* amorphous InGaZnO$_4$, O atom (neighbours Ga at 1.90 Å (which has 3 O), Zn at 2.03 Å (4 O), In at 2.18 Å (6 O), In at 2.64 Å (6 O); 2.86 Å from the defect) at an O vacancy (charge +1; the missing O was bonded to 1 Ga and 2 Zn; nearest metals Ga at 1.7 Å, Zn at 2.1 Å, Zn at 2.4 Å, Ga at 3.2 Å and Ga at 3.4 Å): HSE06 on r²SCAN geometries (remark: a learned potential made the glass; it may ionize in a larger cell; this form is never the stable one in HSE06) local s spin magnetization inside the PAW sphere 0.011 electrons, on-site p spin magnetisation within the PAW radius 0.040 electrons
* P42/nmc tetragonal ZrO$_2$, Ca on 6.25% of cation sites, compensating O vacancies on 3.12% of O sites, stress-free, one quasi-random Zr30Ca2O62 cell: r²SCAN+rVV10 (remark: this method missed its lab check; the polar phase is strongly distorted) energy above the polar orthorhombic phase (Pca2_1) -23.4 meV per formula unit